Simulation summary

[GLLB-SC] Mo₄Se₃Te₅ (space group Pm), -2% biaxial strain parallel to (001): computed E_gap = 1.04 eV
[PBE+D3(BJ)] WPCl (space group P6̄m2), fixed WPBr cell: DOS near E_F (about ±0.2 eV) = 0.887 states/eV per atom